First-principles data

At the B2GP-PLYP-D3(BJ)//ωB97X-D3(BJ) level, gaseous SnCl2(OiPr) (name: dichloro(isopropoxo)tin) (remark: not checked against measurements) shows a first vertical ionization energy of 8.92 eV, a VEA of 2.95 eV, an adiabatic EA of 3.85 eV and an anion VDE of 4.46 eV.
According to HSE06 ΔSCF on r2SCAN+rVV10 geometries, a C atom (in C3H6O2; bonded to 2 O and C, and to Si of the surface) of reacted EtCOOH (inserted into a surface Si-Si bond) on Si(100)-(2×1), with one Cl on each dimer atom (coverage 0.85 per nm²) (remark: other products may be lower) has a binding energy E_b of the carbon 1s level with respect to the vacuum level of the surface without adsorbates (calibrated to one measured line) of 292.57 eV.
At the r²SCAN level, Co at the Σ7 (321)[-111] symmetric tilt grain boundary in fcc Rh (substituting for Rh 2.4 Å from the boundary plane, one solute atom per 0.81 nm²) (remark: this method missed its lab check) shows a segregation energy ΔE_seg from a bulk Rh substitutional site (negative if bound) of -0.03 eV.
At the a collision-limit estimate on ωB97M(2)//PBE0-D3(BJ) level, the gas-phase reaction AlMeCl2(AsH3) → AlMeCl2 + AsH3 (remark: not checked against measurements) shows an upper-limit estimate of log10(k_∞ / s⁻¹) at T = 200 °C of 11.9 and an upper-limit estimate of log10(k_∞ / s⁻¹) at T = 300 °C of 12.7.
At the r²SCAN level, an interstitial O2 molecule in amorphous InGaZnO4 (at a site beside a void where it rests at charge 0 as a triplet O2 molecule, with O bonded to no metal, and O bonded to no metal) (remark: a learned potential made the glass; not checked against measurements, and a related check on crystals missed; one site in one model; includes a lasting rearrangement of the glass) shows an effective Hubbard correlation energy U of the defect of 0.02 eV.
At the HSE06 level, a silicon–carbon divacancy (V(Si)–V(C)) in 4H-silicon carbide (hexagonal Si site plus cubic (k) C site, M(q = +1) = 1 μ_B, M(q = 0) = 2 μ_B) (remark: the spin is unsure; may be a broken-symmetry spin state; such values missed their lab check) shows a relaxation energy in charge state +1, from the equilibrium geometry of charge state 0 of 0.27 eV, a S_HR in charge state +1, from the geometry of charge state 0 of 4.1, an accepting-mode phonon energy ħΩ for charge state +1, along the +1/0 configuration coordinate of 53 meV, a relaxation energy in charge state 0, from the equilibrium geometry of charge state +1 of 0.27 eV, a S_HR in charge state 0, from the geometry of charge state +1 of 4.1 and an accepting-mode phonon energy ħΩ for charge state 0, along the +1/0 configuration coordinate of 53 meV.
According to DD-r2SCAN, a Ti–C defect pair (Ti(Hf)–C(O)) in ferroelectric orthorhombic hafnium dioxide (lowest-energy configuration for each charge state) (remark: the pair may not be bound; the supercell may bias an open shell's anisotropy; not checked against measurements) has a dΔE_f/dε for (001) in-plane biaxial strain (positive in tension), q = -3, ε_F = 0 at the VBM of -191 meV/% and a rate of change of formation energy with axial tensile strain, stress applied along [100] only, charge -3, electron chemical potential at the valence band maximum of -5 meV/%.
At the r²SCAN level, hexagonal PbPt (remark: not checked against measurements) shows a fraction of the Fermi surface area on open sheets of 95 % and a closed electron pocket share of the Fermi surface area of 5 %.